- BeZn$_{3}$S$_{4}$ (space group R3m): hybrid DFT (HSE06) formation energy from the elements -1.0 eV per atom